Relaxed structures from a DFT study of CoCp(CO)2 adsorbed on fluorinated rutile TiO2(110), with 5.2 terminal F and 5.2 bridging F per nm²

They can include metastable forms and reference structures, such as a clean host or a free molecule. Learned potentials proposed many of the starting structures, and made any amorphous part.

A slab (C7CoF12H17O74Ti36), relaxed in r2SCAN+rVV10 with the first 54 atoms held:
147
Lattice="10.9719 0 0 3.3121 10.4601 0 0 0 32" pbc="T T F"
H 0.694 0.504 5
H 3.074 2.247 5
H 5.455 3.991 5
H 7.835 5.734 5
H 10.216 7.477 5
H 12.597 9.221 5
H 6.2 1.511 5.433
O 2.484 1.582 5.391
O 4.865 3.325 5.391
H 8.581 3.255 5.433
H 10.962 4.998 5.433
O 7.245 5.068 5.391
H 2.371 6.741 5.433
O 9.626 6.812 5.391
H 4.751 8.485 5.433
O 12.007 8.555 5.391
H 7.132 10.228 5.433
O 3.415 10.299 5.391
O 6.676 0.872 6.001
O 9.057 2.615 6.001
O 11.438 4.358 6.001
O 2.846 6.102 6.001
O 5.227 7.845 6.001
O 7.608 9.588 6.001
Ti 0 0 7.27
Ti 5.486 0 7.27
O 9.032 0.152 7.27
O 4.321 1.591 7.27
Ti 2.381 1.743 7.27
Ti 7.867 1.743 7.27
O 11.413 1.895 7.27
O 6.701 3.335 7.27
Ti 4.761 3.487 7.27
Ti 10.247 3.487 7.27
O 2.821 3.639 7.27
O 9.082 5.078 7.27
Ti 1.656 5.23 7.27
Ti 7.142 5.23 7.27
O 5.202 5.382 7.27
O 11.463 6.821 7.27
Ti 4.037 6.973 7.27
Ti 9.523 6.973 7.27
O 7.583 7.125 7.27
O 2.871 8.565 7.27
Ti 6.417 8.717 7.27
Ti 11.903 8.717 7.27
O 9.963 8.869 7.27
O 5.252 10.308 7.27
O 6.676 0.872 8.538
O 9.057 2.615 8.538
O 11.438 4.358 8.538
O 2.846 6.102 8.538
O 5.227 7.845 8.538
O 7.608 9.588 8.538
O 2.402 1.736 9.291
O 4.783 3.479 9.291
O 7.164 5.223 9.291
O 9.544 6.967 9.29
O 11.926 8.708 9.288
O 3.332 10.452 9.291
O 8.619 0.724 10.537
Ti 6.681 0.857 10.483
O 4.759 1.001 10.547
O 10.998 2.466 10.536
Ti 9.061 2.601 10.485
O 7.139 2.744 10.547
O 2.407 4.21 10.536
Ti 11.442 4.342 10.48
O 9.52 4.487 10.544
O 4.79 5.955 10.535
Ti 2.852 6.087 10.477
O 11.901 6.231 10.546
O 7.17 7.698 10.537
Ti 5.234 7.831 10.483
O 3.31 7.975 10.545
O 9.55 9.441 10.537
Ti 7.614 9.574 10.484
O 5.691 9.718 10.543
Ti 1.168 0.834 10.58
Ti 3.543 2.575 10.574
Ti 5.921 4.317 10.575
Ti 8.299 6.056 10.576
Ti 10.68 7.8 10.571
Ti 13.069 9.55 10.558
O 2.394 1.737 11.831
O 4.775 3.484 11.832
O 7.157 5.225 11.834
O 9.54 6.965 11.833
O 11.915 8.716 11.828
O 3.329 10.453 11.833
O 6.689 0.868 12.526
O 9.068 2.611 12.528
O 11.443 4.346 12.52
O 2.864 6.095 12.515
O 5.243 7.842 12.524
O 7.617 9.584 12.526
Ti 5.464 0.041 13.708
Ti 7.838 1.79 13.712
Ti 10.214 3.534 13.717
Ti 12.603 5.269 13.679
Ti 4.016 7.018 13.696
Ti 6.39 8.772 13.715
O 9.031 0.175 13.8
O 4.356 1.563 13.798
O 11.407 1.916 13.81
O 6.731 3.302 13.799
O 2.813 3.657 13.797
O 9.113 5.045 13.793
O 5.198 5.405 13.798
O 11.504 6.789 13.782
O 7.583 7.147 13.815
O 2.9 8.529 13.788
O 9.95 8.886 13.792
O 5.288 10.277 13.79
Ti 10.948 0.044 13.883
Ti 2.363 1.782 13.907
Ti 4.743 3.52 13.898
Ti 7.12 5.272 13.904
Ti 9.503 7.015 13.893
Ti 11.892 8.751 13.861
F 6.692 0.859 15.029
F 9.069 2.608 15.033
F 11.457 4.364 15.026
F 2.861 6.086 15.018
F 5.234 7.831 15.025
F 7.621 9.585 15.03
F 11.889 8.71 15.642
F 2.407 1.721 15.669
F 4.764 3.498 15.668
F 7.164 5.208 15.668
F 9.591 6.933 15.665
F 3.357 10.416 15.657
H 11.883 6.326 16.741
H 3.364 5.505 17.534
C 12.338 6.478 17.706
O 5.297 8.917 17.72
C 4.209 8.604 17.875
O 9.135 0.346 18.034
C 2.653 6.067 18.122
C 12.893 9.757 18.081
Co 13.535 8.138 18.205
H 10.81 7.732 18.728
C 11.772 7.242 18.762
C 2.853 6.518 19.476
C 12.679 7.234 19.876
H 3.747 6.364 20.06
H 12.528 7.724 20.824

A slab (C7CoF12H17O74Ti36), relaxed in r2SCAN+rVV10 with the first 54 atoms held:
147
Lattice="10.9719 0 0 3.3121 10.4601 0 0 0 32" pbc="T T F"
H 0.694 0.504 5
H 3.074 2.247 5
H 5.455 3.991 5
H 7.835 5.734 5
H 10.216 7.477 5
H 12.597 9.221 5
H 6.2 1.511 5.433
O 2.484 1.582 5.391
O 4.865 3.325 5.391
H 8.581 3.255 5.433
H 10.962 4.998 5.433
O 7.245 5.068 5.391
H 2.371 6.741 5.433
O 9.626 6.812 5.391
H 4.751 8.485 5.433
O 12.007 8.555 5.391
H 7.132 10.228 5.433
O 3.415 10.299 5.391
O 6.676 0.872 6.001
O 9.057 2.615 6.001
O 11.438 4.358 6.001
O 2.846 6.102 6.001
O 5.227 7.845 6.001
O 7.608 9.588 6.001
Ti 0 0 7.27
Ti 5.486 0 7.27
O 9.032 0.152 7.27
O 4.321 1.591 7.27
Ti 2.381 1.743 7.27
Ti 7.867 1.743 7.27
O 11.413 1.895 7.27
O 6.701 3.335 7.27
Ti 4.761 3.487 7.27
Ti 10.247 3.487 7.27
O 2.821 3.639 7.27
O 9.082 5.078 7.27
Ti 1.656 5.23 7.27
Ti 7.142 5.23 7.27
O 5.202 5.382 7.27
O 11.463 6.821 7.27
Ti 4.037 6.973 7.27
Ti 9.523 6.973 7.27
O 7.583 7.125 7.27
O 2.871 8.565 7.27
Ti 6.417 8.717 7.27
Ti 11.903 8.717 7.27
O 9.963 8.869 7.27
O 5.252 10.308 7.27
O 6.676 0.872 8.538
O 9.057 2.615 8.538
O 11.438 4.358 8.538
O 2.846 6.102 8.538
O 5.227 7.845 8.538
O 7.608 9.588 8.538
O 2.404 1.735 9.29
O 4.784 3.478 9.289
O 7.164 5.221 9.29
O 9.545 6.965 9.289
O 11.926 8.709 9.289
O 3.334 10.451 9.29
O 8.619 0.724 10.534
Ti 6.681 0.855 10.479
O 4.758 0.999 10.546
O 11.001 2.467 10.533
Ti 9.062 2.601 10.482
O 7.141 2.744 10.546
O 2.41 4.211 10.537
Ti 11.444 4.341 10.485
O 9.522 4.488 10.545
O 4.789 5.953 10.537
Ti 2.85 6.087 10.485
O 11.902 6.23 10.547
O 7.168 7.696 10.534
Ti 5.232 7.828 10.486
O 3.31 7.974 10.547
O 9.549 9.439 10.535
Ti 7.611 9.571 10.482
O 5.689 9.716 10.546
Ti 1.16 0.828 10.579
Ti 3.538 2.569 10.575
Ti 5.921 4.314 10.569
Ti 8.303 6.059 10.575
Ti 10.679 7.799 10.576
Ti 13.063 9.546 10.566
O 2.393 1.737 11.832
O 4.777 3.481 11.831
O 7.157 5.227 11.834
O 9.536 6.968 11.831
O 11.919 8.71 11.83
O 3.325 10.458 11.833
O 6.689 0.862 12.512
O 9.079 2.612 12.518
O 11.453 4.349 12.524
O 2.863 6.094 12.527
O 5.241 7.835 12.529
O 7.614 9.573 12.521
Ti 5.454 0.046 13.689
Ti 7.841 1.794 13.684
Ti 10.224 3.538 13.713
Ti 12.601 5.279 13.709
Ti 4.004 7.024 13.715
Ti 6.388 8.758 13.714
O 9.024 0.172 13.798
O 4.352 1.551 13.772
O 11.412 1.914 13.81
O 6.741 3.302 13.774
O 2.821 3.656 13.812
O 9.121 5.045 13.795
O 5.197 5.396 13.817
O 11.495 6.787 13.79
O 7.576 7.143 13.81
O 2.907 8.534 13.792
O 9.957 8.888 13.796
O 5.28 10.271 13.798
Ti 10.951 0.041 13.896
Ti 2.361 1.78 13.903
Ti 4.741 3.523 13.888
Ti 7.117 5.267 13.888
Ti 9.501 7.01 13.907
Ti 11.877 8.757 13.88
F 6.686 0.868 15.013
F 9.067 2.594 15.022
F 11.462 4.347 15.025
F 2.858 6.096 15.029
F 5.24 7.837 15.033
F 7.627 9.588 15.027
F 2.428 1.701 15.666
F 4.822 3.403 15.653
F 7.187 5.186 15.66
F 9.547 6.967 15.669
F 11.926 8.704 15.653
F 14.276 10.454 15.669
H 8.535 0.337 16.847
H 5.903 0.538 17.421
O 9.717 4.444 17.387
C 8.863 3.751 17.695
C 8.097 0.689 17.768
C 6.725 0.783 18.075
Co 7.598 2.675 18.219
C 6.344 3.888 18.188
O 5.527 4.684 18.241
C 8.829 1.174 18.901
H 9.904 1.253 18.954
C 6.607 1.317 19.402
H 5.677 1.53 19.907
C 7.909 1.531 19.926
H 8.154 1.928 20.898

A slab (C7CoF12H17O74Ti36), relaxed in r2SCAN+rVV10 with the first 54 atoms held:
147
Lattice="10.9719 0 0 3.3121 10.4601 0 0 0 32" pbc="T T F"
H 0.694 0.504 5
H 3.074 2.247 5
H 5.455 3.991 5
H 7.835 5.734 5
H 10.216 7.477 5
H 12.597 9.221 5
H 6.2 1.511 5.433
O 2.484 1.582 5.391
O 4.865 3.325 5.391
H 8.581 3.255 5.433
H 10.962 4.998 5.433
O 7.245 5.068 5.391
H 2.371 6.741 5.433
O 9.626 6.812 5.391
H 4.751 8.485 5.433
O 12.007 8.555 5.391
H 7.132 10.228 5.433
O 3.415 10.299 5.391
O 6.676 0.872 6.001
O 9.057 2.615 6.001
O 11.438 4.358 6.001
O 2.846 6.102 6.001
O 5.227 7.845 6.001
O 7.608 9.588 6.001
Ti 0 0 7.27
Ti 5.486 0 7.27
O 9.032 0.152 7.27
O 4.321 1.591 7.27
Ti 2.381 1.743 7.27
Ti 7.867 1.743 7.27
O 11.413 1.895 7.27
O 6.701 3.335 7.27
Ti 4.761 3.487 7.27
Ti 10.247 3.487 7.27
O 2.821 3.639 7.27
O 9.082 5.078 7.27
Ti 1.656 5.23 7.27
Ti 7.142 5.23 7.27
O 5.202 5.382 7.27
O 11.463 6.821 7.27
Ti 4.037 6.973 7.27
Ti 9.523 6.973 7.27
O 7.583 7.125 7.27
O 2.871 8.565 7.27
Ti 6.417 8.717 7.27
Ti 11.903 8.717 7.27
O 9.963 8.869 7.27
O 5.252 10.308 7.27
O 6.676 0.872 8.538
O 9.057 2.615 8.538
O 11.438 4.358 8.538
O 2.846 6.102 8.538
O 5.227 7.845 8.538
O 7.608 9.588 8.538
O 2.403 1.736 9.29
O 4.783 3.478 9.29
O 7.164 5.221 9.29
O 9.545 6.966 9.29
O 11.925 8.709 9.291
O 3.334 10.453 9.291
O 8.621 0.725 10.535
Ti 6.682 0.859 10.479
O 4.76 1 10.544
O 11.002 2.467 10.537
Ti 9.063 2.601 10.484
O 7.142 2.745 10.545
O 2.409 4.21 10.538
Ti 11.443 4.344 10.485
O 9.522 4.487 10.546
O 4.788 5.952 10.535
Ti 2.851 6.087 10.484
O 11.902 6.23 10.548
O 7.169 7.695 10.534
Ti 5.231 7.83 10.484
O 3.309 7.972 10.546
O 9.552 9.44 10.536
Ti 7.612 9.572 10.477
O 5.689 9.715 10.544
Ti 1.159 0.826 10.575
Ti 3.541 2.569 10.572
Ti 5.922 4.315 10.572
Ti 8.301 6.057 10.576
Ti 10.682 7.802 10.57
Ti 13.064 9.545 10.576
O 2.4 1.733 11.835
O 4.778 3.477 11.833
O 7.158 5.222 11.832
O 9.54 6.964 11.832
O 11.922 8.709 11.835
O 3.329 10.452 11.834
O 6.699 0.865 12.514
O 9.08 2.607 12.525
O 11.455 4.348 12.528
O 2.864 6.089 12.529
O 5.237 7.828 12.523
O 7.618 9.573 12.509
Ti 7.932 1.673 13.703
Ti 10.31 3.417 13.713
Ti 1.717 5.157 13.712
Ti 4.095 6.898 13.713
Ti 6.475 8.642 13.7
Ti 8.857 10.385 13.673
O 9.032 0.171 13.777
O 4.359 1.55 13.802
O 11.419 1.915 13.791
O 6.74 3.298 13.806
O 2.819 3.65 13.794
O 9.12 5.044 13.818
O 5.196 5.393 13.79
O 11.5 6.788 13.818
O 7.58 7.139 13.777
O 2.905 8.528 13.825
O 9.96 8.886 13.765
O 5.287 10.268 13.809
Ti 2.433 1.68 13.892
Ti 4.817 3.425 13.888
Ti 7.196 5.169 13.897
Ti 9.573 6.916 13.891
Ti 11.954 8.656 13.892
Ti 3.363 10.4 13.901
F 6.693 0.851 15.016
F 9.075 2.598 15.027
F 11.458 4.346 15.032
F 2.865 6.085 15.032
F 5.258 7.828 15.031
F 7.633 9.567 15.013
F 10.958 0.044 15.661
F 2.408 1.73 15.669
F 4.765 3.473 15.66
F 7.122 5.263 15.658
F 9.506 7.035 15.658
F 11.855 8.78 15.659
H 4.682 1.19 16.675
H 10.018 9.894 17.133
C 4.9 0.666 17.591
O 4.585 8.963 17.836
C 9.263 10.219 17.834
C 5.718 9.082 17.914
C 7.77 7.533 18.11
Co 7.439 9.246 18.14
O 7.998 6.418 18.195
C 4.107 0.742 18.779
H 3.209 1.332 18.884
C 9.136 9.755 19.19
H 9.786 9.035 19.663
C 8.013 10.384 19.784
H 7.652 10.238 20.789

A slab (C7CoF12H17O74Ti36), relaxed in r2SCAN+rVV10 with the first 54 atoms held:
147
Lattice="10.9719 0 0 3.3121 10.4601 0 0 0 32" pbc="T T F"
H 0.694 0.504 5
H 3.074 2.247 5
H 5.455 3.991 5
H 7.835 5.734 5
H 10.216 7.477 5
H 12.597 9.221 5
H 6.2 1.511 5.433
O 2.484 1.582 5.391
O 4.865 3.325 5.391
H 8.581 3.255 5.433
H 10.962 4.998 5.433
O 7.245 5.068 5.391
H 2.371 6.741 5.433
O 9.626 6.812 5.391
H 4.751 8.485 5.433
O 12.007 8.555 5.391
H 7.132 10.228 5.433
O 3.415 10.299 5.391
O 6.676 0.872 6.001
O 9.057 2.615 6.001
O 11.438 4.358 6.001
O 2.846 6.102 6.001
O 5.227 7.845 6.001
O 7.608 9.588 6.001
Ti 0 0 7.27
Ti 5.486 0 7.27
O 9.032 0.152 7.27
O 4.321 1.591 7.27
Ti 2.381 1.743 7.27
Ti 7.867 1.743 7.27
O 11.413 1.895 7.27
O 6.701 3.335 7.27
Ti 4.761 3.487 7.27
Ti 10.247 3.487 7.27
O 2.821 3.639 7.27
O 9.082 5.078 7.27
Ti 1.656 5.23 7.27
Ti 7.142 5.23 7.27
O 5.202 5.382 7.27
O 11.463 6.821 7.27
Ti 4.037 6.973 7.27
Ti 9.523 6.973 7.27
O 7.583 7.125 7.27
O 2.871 8.565 7.27
Ti 6.417 8.717 7.27
Ti 11.903 8.717 7.27
O 9.963 8.869 7.27
O 5.252 10.308 7.27
O 6.676 0.872 8.538
O 9.057 2.615 8.538
O 11.438 4.358 8.538
O 2.846 6.102 8.538
O 5.227 7.845 8.538
O 7.608 9.588 8.538
O 2.405 1.734 9.29
O 4.786 3.477 9.289
O 7.165 5.219 9.29
O 9.548 6.965 9.289
O 11.926 8.707 9.29
O 3.336 10.451 9.29
O 8.622 0.723 10.532
Ti 6.682 0.856 10.479
O 4.761 0.998 10.548
O 11.003 2.466 10.533
Ti 9.065 2.599 10.482
O 7.143 2.743 10.549
O 2.41 4.208 10.534
Ti 11.444 4.342 10.486
O 9.524 4.486 10.547
O 4.79 5.952 10.534
Ti 2.853 6.083 10.485
O 7.17 7.694 10.531
Ti 5.231 7.83 10.485
O 9.552 9.438 10.532
Ti 7.613 9.569 10.482
O 5.691 9.714 10.547
Ti 1.161 0.826 10.573
Ti 3.542 2.568 10.574
Ti 5.925 4.315 10.568
Ti 8.301 6.055 10.582
O 11.903 6.229 10.55
Ti 10.684 7.8 10.564
O 3.31 7.971 10.55
Ti 13.065 9.545 10.578
O 2.4 1.734 11.833
O 4.777 3.481 11.831
O 7.159 5.223 11.832
O 9.538 6.965 11.832
O 11.92 8.711 11.832
O 3.33 10.454 11.832
O 6.702 0.852 12.512
O 9.089 2.601 12.521
O 11.462 4.339 12.529
O 2.868 6.08 12.527
O 5.249 7.824 12.525
O 7.624 9.561 12.518
Ti 7.933 1.671 13.689
Ti 10.311 3.419 13.714
Ti 1.723 5.152 13.715
Ti 4.097 6.899 13.71
Ti 6.475 8.638 13.714
Ti 8.858 10.383 13.683
O 9.037 0.169 13.778
O 4.366 1.548 13.79
O 11.422 1.909 13.803
O 6.744 3.292 13.79
O 2.823 3.647 13.798
O 9.125 5.037 13.802
O 5.206 5.393 13.798
O 11.504 6.784 13.81
O 7.581 7.135 13.802
O 2.908 8.524 13.806
O 9.961 8.877 13.78
O 5.29 10.265 13.803
Ti 2.434 1.676 13.896
Ti 4.821 3.42 13.88
Ti 7.196 5.167 13.908
Ti 9.581 6.91 13.887
Ti 11.956 8.655 13.889
Ti 3.365 10.398 13.901
F 6.7 0.854 15.013
F 9.071 2.594 15.027
F 11.458 4.345 15.032
F 2.867 6.086 15.029
F 5.236 7.834 15.026
F 7.631 9.588 15.022
F 10.967 0.014 15.666
F 2.432 1.72 15.669
F 4.783 3.465 15.654
F 7.162 5.207 15.669
F 9.522 6.985 15.659
F 11.886 8.771 15.655
H 4.918 1.372 16.866
H 7.554 1.141 17.413
O 7.012 7.747 17.383
C 7.876 8.426 17.693
C 5.361 1.012 17.782
C 6.736 0.904 18.074
O 11.201 7.445 18.235
C 10.394 8.251 18.187
Co 9.156 9.48 18.223
C 4.635 0.533 18.921
H 3.56 0.466 18.985
C 6.861 0.365 19.398
H 7.793 0.142 19.894
C 5.562 0.165 19.936
H 8.637 10.228 20.909

A slab (C7CoF12H17O74Ti36), relaxed in r2SCAN+rVV10 with the first 54 atoms held:
147
Lattice="10.9719 0 0 3.3121 10.4601 0 0 0 32" pbc="T T F"
H 0.694 0.504 5
H 3.074 2.247 5
H 5.455 3.991 5
H 7.835 5.734 5
H 10.216 7.477 5
H 12.597 9.221 5
H 6.2 1.511 5.433
O 2.484 1.582 5.391
O 4.865 3.325 5.391
H 8.581 3.255 5.433
H 10.962 4.998 5.433
O 7.245 5.068 5.391
H 2.371 6.741 5.433
O 9.626 6.812 5.391
H 4.751 8.485 5.433
O 12.007 8.555 5.391
H 7.132 10.228 5.433
O 3.415 10.299 5.391
O 6.676 0.872 6.001
O 9.057 2.615 6.001
O 11.438 4.358 6.001
O 2.846 6.102 6.001
O 5.227 7.845 6.001
O 7.608 9.588 6.001
Ti 0 0 7.27
Ti 5.486 0 7.27
O 9.032 0.152 7.27
O 4.321 1.591 7.27
Ti 2.381 1.743 7.27
Ti 7.867 1.743 7.27
O 11.413 1.895 7.27
O 6.701 3.335 7.27
Ti 4.761 3.487 7.27
Ti 10.247 3.487 7.27
O 2.821 3.639 7.27
O 9.082 5.078 7.27
Ti 1.656 5.23 7.27
Ti 7.142 5.23 7.27
O 5.202 5.382 7.27
O 11.463 6.821 7.27
Ti 4.037 6.973 7.27
Ti 9.523 6.973 7.27
O 7.583 7.125 7.27
O 2.871 8.565 7.27
Ti 6.417 8.717 7.27
Ti 11.903 8.717 7.27
O 9.963 8.869 7.27
O 5.252 10.308 7.27
O 6.676 0.872 8.538
O 9.057 2.615 8.538
O 11.438 4.358 8.538
O 2.846 6.102 8.538
O 5.227 7.845 8.538
O 7.608 9.588 8.538
O 2.405 1.734 9.287
O 4.784 3.477 9.289
O 7.164 5.22 9.291
O 9.546 6.965 9.29
O 11.926 8.707 9.29
O 3.336 10.451 9.29
O 8.62 0.723 10.533
Ti 6.683 0.856 10.481
O 4.76 1 10.548
O 11.001 2.466 10.533
Ti 9.065 2.599 10.485
O 7.141 2.743 10.547
O 2.41 4.21 10.534
Ti 11.444 4.342 10.483
O 9.521 4.486 10.547
O 4.79 5.953 10.533
Ti 2.853 6.085 10.483
O 11.902 6.23 10.549
O 7.17 7.696 10.533
Ti 5.233 7.83 10.485
O 3.311 7.973 10.548
O 9.551 9.44 10.534
Ti 7.614 9.571 10.481
O 5.691 9.717 10.548
Ti 1.157 0.825 10.575
Ti 3.546 2.574 10.555
Ti 5.936 4.324 10.569
Ti 8.311 6.064 10.581
Ti 10.687 7.804 10.573
Ti 13.064 9.544 10.578
O 2.395 1.74 11.828
O 4.777 3.483 11.829
O 7.155 5.227 11.83
O 9.535 6.969 11.831
O 11.917 8.713 11.832
O 3.325 10.457 11.831
O 6.699 0.858 12.522
O 9.077 2.602 12.525
O 11.452 4.344 12.522
O 2.866 6.091 12.523
O 5.244 7.831 12.526
O 7.624 9.57 12.522
Ti 5.467 0.036 13.688
Ti 7.839 1.797 13.709
Ti 10.225 3.528 13.71
Ti 12.597 5.282 13.699
Ti 4.013 7.016 13.712
Ti 6.386 8.764 13.71
O 9.031 0.167 13.818
O 4.356 1.555 13.777
O 11.408 1.912 13.806
O 6.745 3.3 13.768
O 2.82 3.654 13.812
O 9.117 5.043 13.788
O 5.2 5.401 13.806
O 11.498 6.786 13.779
O 7.58 7.14 13.818
O 2.907 8.53 13.788
O 9.959 8.887 13.811
O 5.286 10.268 13.772
Ti 10.951 0.036 13.905
Ti 2.366 1.779 13.862
Ti 4.738 3.521 13.856
Ti 7.124 5.267 13.906
Ti 9.502 7.005 13.905
Ti 11.887 8.755 13.903
F 6.678 0.872 15.029
F 9.068 2.609 15.03
F 11.457 4.355 15.025
F 2.854 6.091 15.026
F 5.241 7.841 15.031
F 7.619 9.595 15.029
F 2.406 1.673 15.642
F 4.845 3.446 15.635
F 7.173 5.174 15.669
F 9.569 6.934 15.666
F 11.941 8.67 15.665
F 3.368 10.424 15.669
H 4.659 1.15 16.857
O 11.388 3.393 17.816
O 3.993 5.898 17.766
C 4.436 1.474 17.859
C 1.544 3.319 17.983
C 3.68 4.816 17.956
H 2.505 0.457 18.29
H 6.046 2.953 18.273
Co 3.252 3.159 18.29
C 3.289 1.125 18.613
C 5.156 2.44 18.604
C 3.347 1.813 19.878
C 4.497 2.623 19.872
H 2.612 1.75 20.664
H 4.809 3.297 20.654

A slab (C7CoF12H17O74Ti36), relaxed in r2SCAN+rVV10 with the first 54 atoms held:
147
Lattice="10.9719 0 0 3.3121 10.4601 0 0 0 32" pbc="T T F"
H 0.694 0.504 5
H 3.074 2.247 5
H 5.455 3.991 5
H 7.835 5.734 5
H 10.216 7.477 5
H 12.597 9.221 5
H 6.2 1.511 5.433
O 2.484 1.582 5.391
O 4.865 3.325 5.391
H 8.581 3.255 5.433
H 10.962 4.998 5.433
O 7.245 5.068 5.391
H 2.371 6.741 5.433
O 9.626 6.812 5.391
H 4.751 8.485 5.433
O 12.007 8.555 5.391
H 7.132 10.228 5.433
O 3.415 10.299 5.391
O 6.676 0.872 6.001
O 9.057 2.615 6.001
O 11.438 4.358 6.001
O 2.846 6.102 6.001
O 5.227 7.845 6.001
O 7.608 9.588 6.001
Ti 0 0 7.27
Ti 5.486 0 7.27
O 9.032 0.152 7.27
O 4.321 1.591 7.27
Ti 2.381 1.743 7.27
Ti 7.867 1.743 7.27
O 11.413 1.895 7.27
O 6.701 3.335 7.27
Ti 4.761 3.487 7.27
Ti 10.247 3.487 7.27
O 2.821 3.639 7.27
O 9.082 5.078 7.27
Ti 1.656 5.23 7.27
Ti 7.142 5.23 7.27
O 5.202 5.382 7.27
O 11.463 6.821 7.27
Ti 4.037 6.973 7.27
Ti 9.523 6.973 7.27
O 7.583 7.125 7.27
O 2.871 8.565 7.27
Ti 6.417 8.717 7.27
Ti 11.903 8.717 7.27
O 9.963 8.869 7.27
O 5.252 10.308 7.27
O 6.676 0.872 8.538
O 9.057 2.615 8.538
O 11.438 4.358 8.538
O 2.846 6.102 8.538
O 5.227 7.845 8.538
O 7.608 9.588 8.538
O 2.405 1.734 9.287
O 4.784 3.476 9.289
O 7.165 5.22 9.29
O 9.546 6.963 9.29
O 11.926 8.707 9.29
O 3.335 10.45 9.29
O 8.62 0.723 10.533
Ti 6.685 0.856 10.481
O 4.761 0.999 10.548
O 11.001 2.466 10.533
Ti 9.065 2.599 10.485
O 7.141 2.743 10.547
O 2.41 4.209 10.534
Ti 11.445 4.341 10.483
O 9.522 4.486 10.548
O 4.79 5.952 10.532
Ti 2.854 6.086 10.483
O 11.902 6.229 10.549
O 7.17 7.696 10.533
Ti 5.234 7.829 10.485
O 3.311 7.972 10.548
O 9.551 9.44 10.534
Ti 7.614 9.571 10.48
O 5.692 9.716 10.547
Ti 1.158 0.825 10.577
Ti 3.549 2.575 10.551
Ti 5.937 4.325 10.574
Ti 8.313 6.064 10.576
Ti 10.689 7.805 10.576
Ti 13.066 9.545 10.575
O 2.395 1.738 11.827
O 4.777 3.483 11.829
O 7.155 5.226 11.83
O 9.535 6.969 11.831
O 11.917 8.712 11.832
O 3.325 10.456 11.831
O 6.7 0.857 12.521
O 9.077 2.601 12.526
O 11.453 4.343 12.523
O 2.865 6.09 12.523
O 5.243 7.828 12.525
O 7.624 9.569 12.521
Ti 5.468 0.033 13.686
Ti 7.84 1.795 13.71
Ti 10.224 3.528 13.711
Ti 12.597 5.281 13.701
Ti 4.014 7.012 13.711
Ti 6.385 8.764 13.709
O 9.032 0.166 13.819
O 4.358 1.554 13.776
O 11.409 1.91 13.806
O 6.744 3.298 13.771
O 2.821 3.652 13.813
O 9.118 5.041 13.787
O 5.2 5.399 13.806
O 11.498 6.784 13.78
O 7.581 7.138 13.817
O 2.907 8.528 13.788
O 9.959 8.886 13.81
O 5.286 10.265 13.768
Ti 10.951 0.033 13.906
Ti 2.364 1.779 13.858
Ti 4.739 3.515 13.86
Ti 7.122 5.267 13.904
Ti 9.501 7.004 13.904
Ti 11.889 8.752 13.903
F 6.678 0.87 15.029
F 9.069 2.607 15.031
F 11.457 4.353 15.026
F 2.855 6.089 15.026
F 5.241 7.84 15.03
F 7.619 9.594 15.028
F 2.41 1.662 15.637
F 4.84 3.447 15.64
F 7.175 5.173 15.668
F 9.567 6.934 15.665
F 11.94 8.669 15.665
F 3.371 10.423 15.67
H 4.678 1.106 16.83
C 4.452 1.41 17.837
O 11.363 3.232 17.8
O 3.892 5.825 17.814
C 1.518 3.181 17.98
C 3.61 4.732 17.987
H 2.548 0.34 18.265
H 6.027 2.923 18.263
Co 3.228 3.059 18.295
C 3.317 1.023 18.592
C 5.151 2.384 18.591
C 3.364 1.695 19.866
C 4.494 2.534 19.865
H 2.635 1.603 20.655
H 4.793 3.205 20.654
